DFT results

- amorphous Ga-Zn oxide (Ga:Zn = 1:2), O atom (bonded to 2 Ga and 1 Zn; 2.76 Å from the defect) at interstitial H (charge -1; as a hydroxyl; nearest metals Zn at 2.4 Å, Ga at 2.5 Å, Zn at 2.5 Å, Zn at 2.5 Å and Ga at 3.0 Å): HSE06 on r2SCAN geometries (remark: such values missed their lab check; a learned potential made the glass; metals trap two of the electrons, and in HSE06 such forms are almost never as stable as charge +1) ¹⁷O C_Q 5.20 MHz
- SiF2(NiPr2)⁻(g) → SiF2⁻(g) + NiPr2(g): ωB97M-V//ωB97X-D3(BJ) (remark: not checked against measurements) 0 K dissociation energy 3.49 eV
- CuAl2 [I4/mcm], interstitial O: RPBE + defect scattering theory (remark: not checked against measurements) Tr(Δρ_0)/(3c) (c → 0) 7.55 μΩ cm per at.%
- lutetium monosilicide [Cmcm], jump of one host Si atom into a neighboring Si vacancy, hop length 3.75 Å, hop vector (0, 0, -1) in units of the lattice vectors a, b, c: LAK + a wind-force scattering model (remark: the same calculation in r2SCAN missed its lab check; its sign is often wrong in transition metals) K (= Z*_w·ρ, j ∥ jump direction, negative along the electron flow) -163 uOhm cm